{"formula": "beryllium monoxide", "sg": "P63mc", "case": "hexagonal wurtzite, tensile loading parallel to [2-1-10], cell otherwise free to deform", "xc": "HSE06 on r2SCAN geometries", "remark": "past the first instability in r2SCAN; on a coarse k-mesh that may miss the band edges", "energy gap Eg at the strain of maximum r2SCAN stress [eV]": 7.48}
{"formula": "lithium metatantalate", "sg": "R3c", "case": "cleavage along the (11-20) plane, LiNbO3-type, corrugated cut, interdigitation depth 0.72 Å, O outermost on each side", "xc": "r²SCAN", "remark": "on a k-mesh that may miss the band edges", "calculated band gap at a rigid opening of 1.4 Å [eV]": 2.38, "calculated band gap at a rigid opening of 1.9 Å [eV]": 2.38, "calculated band gap at a rigid opening of 2.6 Å [eV]": 2.23, "calculated band gap at a rigid opening of 3.6 Å [eV]": 2.15}
{"formula": "SiC", "sg": "F-43m", "case": "in compression along [111], other stresses relaxed", "xc": "r²SCAN", "remark": "on a coarse k-mesh that may miss the band edges", "energy gap Eg at the strain of maximum r2SCAN stress [eV]": 0.00}
{"formula": "AlN", "sg": "P63mc", "case": "ordered alloy with B on 1 of 4 Al sites, wurtzite structure, neutral Al3BN4 cell of symmetry Cm, B fills whole (0001) planes, in shear on (10-10) along [-12-10], other stresses relaxed", "xc": "HSE06 on r2SCAN geometries", "remark": "the cell distorts with no load, and only one orientation of that was followed; B has broken a bond, so the cell is no longer wurtzite; on a coarse k-mesh that may miss the band edges", "Eg at the highest stress reached in r2SCAN (highest filled to lowest empty state, 0 if the impurity supplies carriers) [eV]": 2.46}
{"formula": "indium monoantimonide", "sg": "F-43m", "case": "sheared along [11-2] on (111), cell otherwise free to relax", "xc": "r²SCAN", "remark": "on a k-mesh that may miss the band edges", "calculated band-gap energy under 38.5% shear deformation [eV]": 0.00}
{"formula": "silicon(IV) oxide", "sg": "P41212", "case": "low-cristobalite structure, sheared along [100] on the (011) plane, other five stress components relaxed", "xc": "HSE06 on r2SCAN geometries", "remark": "past the first instability in r2SCAN; on a coarse k-mesh that may miss the band edges", "energy gap Eg at the strain of maximum r2SCAN stress [eV]": 5.00}